Computed values

crystal  case  theory  remark  electric quadrupole coupling constant C_Q of the O-17 nucleus [MHz]
low-density a-InGaZnO$_4$ model with ρ = 4.75 g·cm⁻³  O atom (bonded to 2 In and 2 Zn at 1.96 to 2.24 Å), quenched, defect-free, sample ID 7  HSE06 on r²SCAN geometries  such values missed their lab check; a learned potential made the glass  2.11